Simulation summary

PBEsol predicts that the (010) face of Ag₂CuAl₄ intermetallic in Imm2 (9.6 Å thick film) (remark: doubtful) has a DOS near EF (about ±0.2 eV) of 0.391 states/eV per atom.
SevenNet-l3i5 (machine-learned potential) predicts that the potassium rubidium silver oxide K₂RbAg₃O₆ in P2/m has a Hill-averaged shear modulus GH of 15.93 GPa, an E_VRH of 42.01 GPa, a highest phonon frequency at q = 0 for the cell used in the calculation of 520.0 cm^-1, an E_mix (ref. RbAgO₂ and KAgO₂, both Pmmm) of 1.402 meV per atom, a polycrystalline Poisson's ratio ν (Hill average) of 0.318 and an aggregate compressional wave velocity VP of 3.619 km/s.
r2SCAN predicts that a neutral Co vacancy (14-fold site) in FeCo4Ga3 in R-3m (32-atom cell) has a DOS near EF (about ±0.4 eV) of 0.493 states/eV per atom, a spin polarisation near the Fermi level of -17.05 %, a total spin moment ms of the cell of 26.02 μB and a maximum atom-resolved spin moment of 3.049 μB.
HSE06 predicts that a V_Cd⁰ center (site 1 of 2) in CdNaS₃Sb in C2/c (24-atom cell, μi = μi(pure element)) (remark: doubtful: it includes the strain energy of another functional's geometry) has an energy of formation of 3.81 eV.
SevenNet-l3i5 (machine-learned potential) predicts that an Al_Co⁰ center in RuCoNi₂Al₄ intermetallic in P4/mmm (32-atom cell, μi = μi(pure element)) has an energy of formation of 1.77 eV.
HISS predicts that a Re_Al center in A15 AlNb₃ in Pm3̄n (1-in-8 replacement) has a DOS near EF (about ±0.4 eV) of 0.860 states/eV per atom.
PBEsol gives the (101) surface of Zr5Fe4Rh in P4/mmm (9.3 Å film) a surface energy per unit area of 2.56 J/m².
PET-OMAD-S+D3(BJ) (machine-learned potential) gives P₂Rh₂SSe in P2₁ a bulk modulus K of 174 GPa.